Calculated properties

| Compound | System | Functional | Remark | low end of the range for log10 of the rate of uptake on bare silicon normalised to that on dried SiO2 at 400 °C | low end of the range for log10 of the rate of uptake on bare silicon normalised to that on dried SiO2 at 500 °C | low end of the range for log10 of the rate of uptake on bare silicon normalised to that on dried SiO2 at 600 °C | log10 uptake rate ratio (bare Si over dried SiO2, 400 °C, upper bound) | log10 uptake rate ratio (bare Si over dried SiO2, 500 °C, upper bound) | log10 uptake rate ratio (bare Si over dried SiO2, 600 °C, upper bound) |
|---|---|---|---|---|---|---|---|---|---|
| bare Si(100), with buckled dimers (p(2×2)) versus dried amorphous SiO2, with strained, exposed Si and 1.4 free OH per nm² | initial uptake of B2H6 with no inhibitor, precursor gas at 10 Pa | transition-state theory on HSE06-D3(BJ)//r²SCAN+rVV10 (no better than guessing on published processes) | r2SCAN+rVV10 missed its lab check on sticking probabilities; first steps on ideal surfaces, not a film's selectivity; one patch of a glass that a learned potential made; the limits are for a further step that takes 1 s or no time; the slab has a lower form; this approach missed its lab check on selectivity; uptake on bare Si may be too low | 3.3 | 0.8 | -0.7 | 4.7 | 5.7 | 6.4 |